Calculated properties

Sc3PdAl2 (P4/mmm); DFT (r2SCAN); permittivity at 633 nm (ε1) -2.3; permittivity at 633 nm (ε2) 23